DFT results

compound, symmetry, method, remark, C44 [GPa], C55 [GPa], C66 [GPa]
PdSrO2, "Cmcm, No. 63", r²SCAN, elastically unstable, 22.5, -45.0, 46.5